DFT results

tetragonal Ta-Mn-Fe compound Ta5Mn4Fe [P4/mmm, tetragonal] was studied in HSE06, where its spin polarisation near the Fermi level equals 21.65 % and its largest spin moment on one atom equals 2.025 μB.
In the lab, undoped YN (Fm-3m) shows a band gap of 1.5 eV. Within r2SCAN, Se incorporated on the N sublattice in B1 yttrium(III) nitride (1 in 27) is found to have a calculated widest gap near the Fermi level of 0.590 eV and a calculated gap between filled and empty levels of 0.000 eV.
The (110) facet of tetragonal Sr-Mg-Al compound Sr4Mg3Al [P4/mmm, tetragonal] (11.4 Å film) was studied in HSE06, where its work function equals 2.69 eV.
Within PBEsol, the (100) facet of triclinic CuClI [P-1, triclinic] (12.1 Å film) is found to have a density of states within about 0.2 eV of the Fermi level of 0.955 states/eV per atom.
Within PBEsol, Ba2CuO3 [Immm] is found to have a density of states within about 0.4 eV of the Fermi level of 0.123 states/eV per atom.
Within vdW-DF-C09, NbS2 [P-6m2] is found to have a volume of 18.5 Å³ per atom.
Pb substituting for Ru in RuAl2 [Fddd] (1 in 8) was studied in r²SCAN+SOC (remark: doubtful: it includes the strain energy of another functional's geometry), where its substitution energy equals 6.68 eV.
Within HSE06, a neutral S-on-Se antisite in Cu2CdSnS3Se [Cm] (32-atom cell, from the pure elements) (remark: doubtful: it includes the strain energy of another functional's geometry) is found to have a formation energy of -0.07 eV.
A (11-20)-oriented film of K-Tl compound KTl (about 11 Å thick, with Hg for the outermost Tl) was studied in PBEsol (remark: doubtful: the cells may differ in a second way, such as a distortion that only some of them made, so their differences needn't come from the stated change), where its density of states within about 0.2 eV of the Fermi level equals 0.814 states/eV per atom.
Li incorporated on the Ag sublattice (site 6 of 6) in trigonal Ag-Cu compound Ag2Cu [P3m1, trigonal] (1 in 24) was studied in vdW-DF2 (remark: doubtful: it includes the strain energy of another functional's geometry), where its substitution energy equals -0.92 eV.
Within OFR2, monoclinic Mo5Si3 (pentamolybdenum trisilicide) [C2/c, monoclinic] is found to have a density of states within about 0.4 eV of the Fermi level of 0.676 states/eV per atom.
The (100) facet of tetragonal copper phosphide (Cu8P) [I4/mmm, tetragonal] (7.6 Å film) was studied in r2SCAN, where its mean distance to the nearest neighbour equals 2.403 Å, its distance between the film's outermost nuclei equals 6.176 Å and its shortest distance between two atoms equals 2.282 Å.
Within r²SCAN+rVV10, Ag substituting for Zr (8-fold site) in Zr3GeO8 [I-42m] (1 in 6) is found to have a net spin moment of the cell of 1 μB and a largest spin moment on one atom of 0.259 μB.
A neutral Ti vacancy defect in tetragonal Ti-Pt-Sn compound TiPt6Sn [P4/mmm, tetragonal] (32-atom cell) was studied in r2SCAN, where its density of states within about 0.4 eV of the Fermi level equals 0.507 states/eV per atom.
Within r²SCAN+D3(BJ)-ATM, a neutral Rh interstitial in SrRh2P2 [P3221] (30-atom cell, from the pure elements) is found to have a formation energy of 1.27 eV.
orthorhombic ordered Sb2Se0.5Te2.5 [Imm2, orthorhombic] was studied in r²SCAN+D4, where its density of states within about 0.2 eV of the Fermi level equals 0.639 states/eV per atom.
Within HSE06, a neutral Se vacancy defect (site 2 of 2) in monoclinic ordered PbSe0.5Te0.5 [C2/m, monoclinic] (36-atom cell, from the pure elements) (remark: doubtful: it includes the strain energy of another functional's geometry) is found to have a formation energy of 2.55 eV.
Within HSE06, Hf incorporated on the Sc sublattice (next to 12 Al, 3 La and 1 Sc) in monoclinic La-Sc-Al compound LaSc3Al8 [Cm, monoclinic] (1 in 9) is found to have a substitution energy of 0.42 eV.
CoPt4Ni4 [I4/mmm] was studied in PBEsol, where its elastic constant C13 equals 195.1 GPa, its elastic constant C33 equals 315.6 GPa, its elastic constant C44 equals 127.5 GPa, its largest spin moment on one atom equals 1.821 μB, its Poisson's ratio (Hill average) equals 0.326 and its longitudinal speed of sound in a polycrystal equals 4.870 km/s.
A (100)-oriented film of Sc-Hf-Cu compound ScHfCu (about 8 Å thick) was studied in PBEsol, where its work function equals 3.53 eV.
Within PBEsol, Ag4Au4Al [Cm] is found to have a density of states within about 0.4 eV of the Fermi level of 0.297 states/eV per atom.
tetragonal Nb-Au-Zn compound NbAu6Zn [P4/mmm, tetragonal] was studied in r2SCAN, where its density of states within about 0.4 eV of the Fermi level equals 0.767 states/eV per atom.
A (100)-oriented film of scandium gallium oxide (Sc4Ga2O) (about 8 Å thick (on the ordered crystal's own axes), with Y for the outermost Sc) was studied in HSE06, where its work function equals 3.14 eV.
Within rVV10, rhombohedral titanium chromium telluride (Ti3CrTe8) [R-3m, rhombohedral] is found to have a density of states within about 0.4 eV of the Fermi level of 0.487 states/eV per atom, a spin polarisation near the Fermi level of 14.14 % and a largest spin moment on one atom of 2.784 μB.
Within rVV10, a 2D form of monoclinic tantalum tungsten selenide (Ta3WSe8) [Cm, monoclinic] (1 layer) is found to have a density of states within about 0.2 eV of the Fermi level of 0.516 states/eV per atom.
Within rVV10+SOC, Ga incorporated on the Pd sublattice in pyrite-type palladium diselenide (1 in 8) is found to have a density of states within about 0.4 eV of the Fermi level of 0.597 states/eV per atom.
Within PBEsol, W substituting for Ir in B2 IrAl [Pm-3m] (1 in 16) (remark: doubtful: a missing or small moment may come from starting with too little spin, or none) is found to have a substitution energy of 2.41 eV.
Within HSE06, tetragonal Sc-Zr-Co compound Sc2ZrCo3 [P4/mmm, tetragonal] (remark: doubtful: it includes the strain energy of another functional's geometry) is found to have a formation energy of -0.50 eV per atom.
monoclinic GaIn5TeSe5 [Cm, monoclinic] was studied in r²SCAN+D3(BJ), where its formation energy equals -0.61 eV per atom.
monoclinic HfTe5 (hafnium pentatelluride) [Cm, monoclinic] was studied in LDA, where its density of states within about 0.2 eV of the Fermi level equals 0.052 states/eV per atom.
Within LDA, In incorporated on the Ag sublattice (site 3 of 3) in monoclinic Ca-Ag-Al compound CaAg6Al6 [C2/m, monoclinic] (1 in 12) (remark: doubtful: it includes the strain energy of another functional's geometry) is found to have a substitution energy of 0.82 eV.
Cl incorporated on the O sublattice (site 1 of 2) in rhombohedral strontium iridium oxide (Sr3IrO6) [R-3, rhombohedral] (1 in 24) was studied in r2SCAN (remark: not the ground state), where its net spin moment of the cell equals 11 μB and its largest spin moment on one atom equals 1.389 μB.